Computed values

Compound	System	Functional	Remark	Result
H-covered Si(001)-2×1	reaction H* + H* → H2(g) (recombinative desorption) at neighbouring atoms of two dimers in one row (Si-H and Ge-H), surface cell area 2.36 nm²	transition-state theory on rev-vdW-DF2//r²SCAN+rVV10	r2SCAN+rVV10 missed its lab check on barriers	log10 of the rate constant of crossing the barrier in s⁻¹ (400 °C) 1.5; log10 of the rate constant of crossing the barrier in s⁻¹ (600 °C) 4.5; log10 of the rate constant of crossing the barrier in s⁻¹ (800 °C) 6.3; log10 of the rate constant of crossing the barrier in s⁻¹ (1000 °C) 7.6
otherwise H-passivated Si(001)-(2 × 1) surface	reaction GeH3Cl(g) → GeH3* + Cl* (dissociative adsorption) at the two atoms of one dimer (bare Si and bare Si), 2.36 nm² surface cell	transition-state theory on rev-vdW-DF2//r²SCAN+rVV10	r2SCAN+rVV10 missed its lab check on barriers	log10 of the rate constant of crossing the barrier in s⁻¹ (from the adsorbed state, 800 °C) 11.8; log10 of the rate constant of crossing the barrier in s⁻¹ (from the adsorbed state, 1000 °C) 11.9
β-Si₃N₄(0001) bearing 6.0 NH₂ groups and 6.0 NH groups per nm²	reaction N-H* + Ti(NMe2)4 → N-Ti(NMe2)3* + HNMe2 (first ligand exchange), surface cell area 1.50 nm²	transition-state theory on r²SCAN+rVV10	this method missed its lab check on barriers	log10 of the rate constant of crossing the barrier in s⁻¹ (from the adsorbed state, 100 °C) -2.0; log10 of the rate constant of crossing the barrier in s⁻¹ (from the adsorbed state, 200 °C) 1.1; log10 of the rate constant of crossing the barrier in s⁻¹ (from the adsorbed state, 300 °C) 3.2; log10 of the rate constant of crossing the barrier in s⁻¹ (from the adsorbed state, 400 °C) 4.6
hydroxylated α-Al₂O₃(0001) with 15.3 bridging OH/nm²	reaction O-H* + (O)2MoCl3* → (O)3MoCl2* + HCl (later ligand exchange; following O-H* + MoCl5 → O-MoCl4* + HCl and then O-H* + O-MoCl4* → (O)2MoCl3* + HCl; the grafted Mo is bonded to two O and one OH of the surface), surface cell area 1.37 nm²	transition-state theory on HSE06-D3(BJ)//r²SCAN+rVV10	r2SCAN+rVV10 missed its lab check on barriers; a higher saddle may lie on the way; the products lie above the transition state	log10 of the rate constant of crossing the barrier in s⁻¹ (from an intermediate, 100 °C) 6.3; log10 of the rate constant of crossing the barrier in s⁻¹ (from an intermediate, 200 °C) 7.8; log10 of the rate constant of crossing the barrier in s⁻¹ (from an intermediate, 300 °C) 8.8; log10 of the rate constant of crossing the barrier in s⁻¹ (from an intermediate, 400 °C) 9.5
α-cristobalite SiO2(101) with 4.9 single silanols per nm²	reaction O-Hf(C5H5)(NMe2)2* + H2O → O-Hf(NMe2)2(OH)* + CpH (co-reactant's ligand exchange; following O-H* + HfCp(NMe2)3 → O-Hf(C5H5)(NMe2)2* + HNMe2; the grafted Hf is bonded to one O of the surface), 1.63 nm² cell	transition-state theory on rev-vdW-DF2//r²SCAN+rVV10	r2SCAN+rVV10 missed its lab check on barriers; a higher saddle may lie on the way	log10 of the rate constant of crossing the barrier in s⁻¹ (from the adsorbed state, 300 °C) 5.7; log10 of the rate constant of crossing the barrier in s⁻¹ (from the adsorbed state, 400 °C) 6.8
AlOF in amorphous form	ligand transfer F* + AlCl(CH3)2 → CH3* + AlFCl(CH3), which hands CH3 to a top Al atom (originally bonded to 4 F and 2 O), surface unit cell of 1.39 nm²	transition-state theory on ωB97M-V//r²SCAN+rVV10	r2SCAN+rVV10 missed its lab check on barriers; a higher saddle may lie on the way; a lower path may exist; one site of one small amorphous model; other bonds change too; the barrier may be largely the molecule's release from another site; the products lie above the transition state; the starting site has a lower form	log10 of the rate constant of crossing the barrier in s⁻¹ (from the adsorbed state, 150 °C) -12.1; log10 of the rate constant of crossing the barrier in s⁻¹ (from the adsorbed state, 250 °C) -7.6; log10 of the rate constant of crossing the barrier in s⁻¹ (from the adsorbed state, 350 °C) -4.5
GaN(10-10), with one NH2 on each top Ga and one H on each top N	reaction N-H* + HfCl4 → N-HfCl3* + HCl (first ligand exchange), 0.99 nm² cell	transition-state theory on HSE06-D3(BJ)//r²SCAN+rVV10	r2SCAN+rVV10 missed its lab check on barriers; a higher saddle may lie on the way; the products lie above the transition state	log10 of the rate constant of crossing the barrier in s⁻¹ (from the adsorbed state, 100 °C) 1.2; log10 of the rate constant of crossing the barrier in s⁻¹ (from the adsorbed state, 200 °C) 3.5; log10 of the rate constant of crossing the barrier in s⁻¹ (from the adsorbed state, 300 °C) 5.1; log10 of the rate constant of crossing the barrier in s⁻¹ (from the adsorbed state, 400 °C) 6.1
H-precovered Si(001)-(2×1), reaction site excepted, with one C atom as the nearest non-bonded top-layer neighbour of like type	reaction Cl* + H* → HCl(g) (recombinative desorption) at the two atoms of one dimer (Si-Cl and Si-H), surface cell area 2.36 nm²	transition-state theory on HSE06-D3(BJ)//r²SCAN+rVV10 with a ωB97M-V cluster correction	r2SCAN+rVV10 missed its lab check on barriers; the products lie above the transition state; the saddle may be that of another motion	log10 of the rate constant of crossing the barrier in s⁻¹ (400 °C) -7.3; log10 of the rate constant of crossing the barrier in s⁻¹ (600 °C) -2.5; log10 of the rate constant of crossing the barrier in s⁻¹ (800 °C) 0.6; log10 of the rate constant of crossing the barrier in s⁻¹ (1000 °C) 2.7
adsorbate-free Mo(110)	reaction F* + SiF3* → SiF4 (ligand's removal by a reducing agent's fragment; following SiF4 → SiF3* + F*; the grafted Si is bonded to three Mo of the surface), surface cell area 1.12 nm²	transition-state theory on r²SCAN+rVV10	not checked against measurements; a higher saddle may lie on the way; the products lie above the transition state	log10 of the rate constant of crossing the barrier in s⁻¹ (100 °C) 2.3; log10 of the rate constant of crossing the barrier in s⁻¹ (200 °C) 4.4; log10 of the rate constant of crossing the barrier in s⁻¹ (300 °C) 5.7; log10 of the rate constant of crossing the barrier in s⁻¹ (400 °C) 6.7
(0001) surface of GaN, hydrogen-terminated away from the reaction site	reaction NH2* + H* → NH3(g) (recombinative desorption) at two neighbouring top atoms (B-NH2 and Ga-H), H adatoms at 0.75 per surface atom, 1.05 nm² cell	transition-state theory on RPBE//r²SCAN+rVV10	r2SCAN+rVV10 missed its lab check on barriers; the products lie above the transition state; the reference surface relaxed to a lower form	log10 of the rate constant of crossing the barrier in s⁻¹ (700 °C) 6.5; log10 of the rate constant of crossing the barrier in s⁻¹ (900 °C) 7.6; log10 of the rate constant of crossing the barrier in s⁻¹ (1100 °C) 8.3
Ge(111), with one H on each top Ge atom	etch step (*Ge)GeI3 → *GeI + GeI2(g) (GeI2 leaving), 1.25 nm² cell	transition-state theory on rev-vdW-DF2//r²SCAN+rVV10	r2SCAN+rVV10 missed its lab check on barriers	log10 of the rate constant of crossing the barrier in s⁻¹ (25 °C) 0.7; log10 of the rate constant of crossing the barrier in s⁻¹ (250 °C) 5.9; log10 of the rate constant of crossing the barrier in s⁻¹ (600 °C) 8.6
bare monoclinic HfO2(-111)	ligand transfer O* + PCl3 → O-PCl2* + Cl*, which hands Cl to a top Hf atom (originally bonded to 6 O), 1.31 nm² cell	transition-state theory on ωB97M-V//r²SCAN+rVV10	not checked against measurements; the ligand ends on another atom	log10 of the rate constant of crossing the barrier in s⁻¹ (from the adsorbed state, 150 °C) 12.0; log10 of the rate constant of crossing the barrier in s⁻¹ (from the adsorbed state, 250 °C) 12.1; log10 of the rate constant of crossing the barrier in s⁻¹ (from the adsorbed state, 350 °C) 12.2